According to PET-OMat-S (machine-learned potential), YLu3Ni4Sb4 (P-43m, no. 215) has an E_f of -0.89 eV per atom.
According to PBE+D3(BJ), Ga5AlSb5P (Cm, no. 8) (remark: doubtful: it includes the strain energy of another functional's geometry) has an E_f of -0.13 eV per atom.
According to PBE, the MnTiSb2 (11-20) surface (P-3m1, no. 164) (8.0 Å thick) has a calculated band gap of 0.00 eV.
At the LDA level, a (100) thin film of HfWNi4 (~8 Å slab cut parallel to {001} of the tetragonal parent structure, with Co occupying the outermost Ni sites) (remark: doubtful) shows an electron work function of 4.28 eV.
At the PBEsol level, the ordered W0.4Mo0.6 (100) surface (C2/m, no. 12) (19.2 Å thick) shows an electron work function of 4.17 eV.
At the PBE0@PBE level, Cs2Pt3S4 (Fmmm, no. 69) shows a calculated band gap of 3.41 eV.
According to rigid-ion Morse (force field), Sr2ZrTiO6 (I4/m, no. 87) has a cell volume per atom of 13.1 Å³/atom.
According to LDA, HfW2ZrSi4 (Pm, no. 6) (remark: doubtful: it includes the strain energy of another functional's geometry) has an E_f of -0.44 eV per atom.
According to PET-OMAD-S+D3(BJ) (machine-learned potential), a two-dimensional (2D) nanosheet of BiSbSe2I2 (Pmc21, no. 26) (1-layer-thick film) has an E_f of -0.39 eV per atom.
At the PBEsol level, In substituting for Sn in SnGeSi2O8 (Pm) (1 in 4) shows a unit-cell edge length a of 4.372 angstrom, a b of 2.868 angstrom, a lattice constant c of 8.941 angstrom, a mean distance between the dopant and its 6 nearest neighbours of 2.088 angstrom and a change in cell volume per atom of 0.674 %.
At the LDA level, rock-salt zirconium monoarsenide shows a DOS near E_F (about ±0.4 eV) of 0.484 states/eV per atom.
At the PET-OMat-S (machine-learned potential) level, Cd4Zn4Se3Te5 (Pm) shows a cell volume per atom of 30.4 Å³/atom.